DFT results

r2SCAN+rVV10 gives the francium calcium chloride Fr<sub>2</sub>CaCl<sub>4</sub> (#139) a Cl 3p PDOS per atom integrated over occupied states of 5.8 and a normalized first moment of the occupied Cl 3p projected density of states about the VBM of -0.76 eV.

r2SCAN+rVV10 predicts that C<sub>10</sub>H<sub>6</sub>Br<sub>2</sub>O<sub>2</sub> (#14) has a volume per atom of 12.0 Å3/atom.

r²SCAN gives the Pd-Sn-Bi compound Pd<sub>6</sub>SnBi<sub>2</sub> (#107) a Pd 4d PDOS per atom integrated over occupied states of 9.4, a centroid of the occupied Pd 4d PDOS (E<sub>F</sub> = 0) of -2.91 eV, a Sn 5s PDOS per atom integrated over occupied states of 1.4, a centroid of the occupied Sn 5s PDOS (E<sub>F</sub> = 0) of -7.84 eV, a Sn 5p PDOS per atom integrated over occupied states of 2.5 and a centroid of the occupied Sn 5p PDOS (E<sub>F</sub> = 0) of -4.21 eV.

r²SCAN gives the Mg-Al compound Mg<sub>3</sub>Al<sub>2</sub> (#213) a L* (CIELAB colour) of 94, an a* (CIELAB colour) of 0.00, a b* (CIELAB color) of 0.00 and a C*<sub>ab</sub> of 1.